Computed values

crystal; space group; case; functional; remark; result
hexagonal Ti2In; P6_3/mmc; (11-20) slab, 4.7 Å thin film; DFT (r2SCAN); -; "mean nearest-neighbor separation 2.809 Å; geometric slab thickness excluding atomic radii 2.737 Å; shortest interatomic distance 2.783 Å"
orthorhombic ScNiGa2; Cmcm; (010) slab, 9.5 Å thin film; DFT (r2SCAN); -; "mean nearest-neighbor separation 2.500 Å; geometric slab thickness excluding atomic radii 7.620 Å; shortest interatomic distance 2.436 Å"
trigonal LaPbSbO6; P312; (11-20) slab, 8.2 Å thin film; hybrid DFT (HSE06); -; "mean nearest-neighbor separation 2.012 Å; geometric slab thickness excluding atomic radii 7.328 Å; shortest interatomic distance 1.891 Å"
Cs2OsCl6; Fm-3m; (110) surface, 10.8 Å film; DFT (r2SCAN); -; "mean nearest-neighbor separation 2.619 Å; geometric slab thickness excluding atomic radii 10.55 Å; shortest interatomic distance 2.322 Å"
tetragonal ScTi2Fe3; P4/mmm; (110) slab, 12.5 Å thin film; DFT (r2SCAN); doubtful; "mean nearest-neighbor separation 2.534 Å; geometric slab thickness excluding atomic radii 11.69 Å; shortest interatomic distance 2.455 Å"
hexagonal TiIrPt; P6_3/mmc; (11-20) slab, 8.7 Å thin film; DFT (r2SCAN); -; "mean nearest-neighbor separation 2.537 Å; geometric slab thickness excluding atomic radii 6.716 Å; shortest interatomic distance 2.458 Å"
VCr; Imma; (110) surface, 4.7 Å film; DFT (r2SCAN); -; "mean nearest-neighbor separation 2.235 Å; geometric slab thickness excluding atomic radii 3.268 Å; shortest interatomic distance 2.223 Å"
orthorhombic CsRb2MgBr5; Immm; (100) slab, 7.9 Å thin film; hybrid DFT (HSE06); -; "mean nearest-neighbor separation 2.923 Å; geometric slab thickness excluding atomic radii 5.404 Å; shortest interatomic distance 2.558 Å"
orthorhombic IrB; Pnma; (010) slab, 5.7 Å thin film; DFT-PBEsol; -; "mean nearest-neighbor separation 2.054 Å; geometric slab thickness excluding atomic radii 3.697 Å; shortest interatomic distance 2.031 Å"
orthorhombic KNaPdSe2; Cmc2_1; (110) slab, 14.3 Å thin film; DFT-PBEsol; -; "mean nearest-neighbor separation 2.688 Å; geometric slab thickness excluding atomic radii 13.41 Å; shortest interatomic distance 2.359 Å"
tetragonal BaMgAg; P4/nmm; (100) slab, 4.7 Å thin film; DFT (r2SCAN); doubtful: the cell may not be fully relaxed; "mean nearest-neighbor separation 2.965 Å; geometric slab thickness excluding atomic radii 3.212 Å; shortest interatomic distance 2.784 Å"
LaZn2GaAl; Imm2; (100) surface, 10.5 Å film; DFT (r2SCAN); -; "mean nearest-neighbor separation 2.678 Å; geometric slab thickness excluding atomic radii 8.741 Å; shortest interatomic distance 2.494 Å"
LuVO4; P2/c; (001) surface, 7.6 Å film; DFT-PBEsol; -; "mean nearest-neighbor separation 1.814 Å; geometric slab thickness excluding atomic radii 7.060 Å; shortest interatomic distance 1.690 Å"
orthorhombic Cu2GeSeTe2; Imm2; (100) slab, 6.4 Å thin film; DFT (r2SCAN); -; "mean nearest-neighbor separation 2.439 Å; geometric slab thickness excluding atomic radii 4.608 Å; shortest interatomic distance 2.349 Å"
monoclinic IrSbP; P2_1/c; (001) slab, 8.6 Å thin film; DFT (r2SCAN); -; "mean nearest-neighbor separation 2.375 Å; geometric slab thickness excluding atomic radii 6.977 Å; shortest interatomic distance 2.238 Å"
Na2PtSe2; Cmc21; (100) surface, 3.7 Å film; DFT (r2SCAN); -; "mean nearest-neighbor separation 2.548 Å; geometric slab thickness excluding atomic radii 2.284 Å; shortest interatomic distance 2.328 Å"
cubic Rh2ZnGe; Fm-3m; (110) slab, 10.6 Å thin film; DFT (r2SCAN); -; "mean nearest-neighbor separation 2.534 Å; geometric slab thickness excluding atomic radii 8.962 Å; shortest interatomic distance 2.463 Å"
Ga4P3Sb; I-42m; (100) surface, 14.0 Å film; DFT-PBEsol; -; "mean nearest-neighbor separation 2.380 Å; geometric slab thickness excluding atomic radii 11.70 Å; shortest interatomic distance 2.319 Å"
orthorhombic TaNb2Mo3; Cmm2; (010) slab, 11.4 Å thin film; DFT (r2SCAN); -; "mean nearest-neighbor separation 2.727 Å; geometric slab thickness excluding atomic radii 9.270 Å; shortest interatomic distance 2.687 Å"
SrS3; -; (100) film, about 13 Å thick, with Se for the outermost S; DFT-PBEsol; -; "mean nearest-neighbor separation 2.340 Å; vertical distance between the top and bottom atoms 12.88 Å; distance from a substituted site to the nearest host atom in the film 2.234 Å"
Au2AgInSb; P3m1; (11-20) surface, 8.6 Å film; DFT (r2SCAN); -; "mean nearest-neighbor separation 2.764 Å; geometric slab thickness excluding atomic radii 6.771 Å; shortest interatomic distance 2.720 Å"
Pt2PdIn4; -; (10-11)-cut slab, ~7 Å thick, indexed on the ordered crystal's axes, outermost In replaced by Mg; DFT-PBEsol; -; "mean nearest-neighbor separation 2.646 Å; vertical distance between the top and bottom atoms 5.133 Å; distance from a substituted site to the nearest host atom in the film 2.632 Å"
PdAu4Ag3; -; (100)-cut slab, ~10 Å thick ({110} of the parent tetragonal lattice), outermost Ag replaced by Li; DFT-PBEsol; -; "mean nearest-neighbor separation 2.794 Å; vertical distance between the top and bottom atoms 8.292 Å; distance from a substituted site to the nearest host atom in the film 2.801 Å"
rhombohedral CsAuF6; R-3m; (11-20) slab, 4.0 Å thin film; hybrid DFT (HSE06); -; "mean nearest-neighbor separation 2.045 Å; geometric slab thickness excluding atomic radii 2.636 Å; shortest interatomic distance 1.896 Å"
Ba3Pd7In2; -; (100) film, about 14 Å thick (on the ordered crystal's own axes), with Al for the outermost In; DFT-PBEsol; doubtful: a label or description may not fit the structure that was computed; "mean nearest-neighbor separation 2.781 Å; vertical distance between the top and bottom atoms 12.40 Å; distance from a substituted site to the nearest host atom in the film 2.462 Å"
trigonal Ta2C; P-31m; (10-10) slab, 17.1 Å thin film; DFT (r2SCAN); -; "mean nearest-neighbor separation 2.147 Å; geometric slab thickness excluding atomic radii 15.41 Å; shortest interatomic distance 2.064 Å"
monoclinic BeP2; P2_1/c; (100) slab, 7.9 Å thin film; hybrid DFT (HSE06); -; "mean nearest-neighbor separation 2.128 Å; geometric slab thickness excluding atomic radii 6.465 Å; shortest interatomic distance 2.125 Å"
tetragonal Na4InBr5; I4/m; (100) slab, 9.6 Å thin film; hybrid DFT (HSE06); -; "mean nearest-neighbor separation 2.895 Å; geometric slab thickness excluding atomic radii 8.296 Å; shortest interatomic distance 2.807 Å"
Ba2CaS3; Immm; (100) surface, 8.6 Å film; hybrid DFT (HSE06); -; "mean nearest-neighbor separation 2.853 Å; geometric slab thickness excluding atomic radii 6.557 Å; shortest interatomic distance 2.670 Å"
tetragonal Li2SnF6; P4_2/mnm; (001) slab, 18.4 Å thin film; hybrid DFT (HSE06); -; "mean nearest-neighbor separation 1.964 Å; geometric slab thickness excluding atomic radii 16.69 Å; shortest interatomic distance 1.864 Å"
In4P3As; R3m; (11-20) surface, 4.2 Å film; hybrid DFT (HSE06); -; "mean nearest-neighbor separation 2.501 Å; geometric slab thickness excluding atomic radii 2.828 Å; shortest interatomic distance 2.482 Å"
VO; -; (11-20)-cut slab, roughly 9 Å in thickness, outermost O sites occupied by S; DFT-PBEsol; -; "mean nearest-neighbor separation 2.075 Å; vertical distance between the top and bottom atoms 9.216 Å; distance from a substituted site to the nearest host atom in the film 2.259 Å"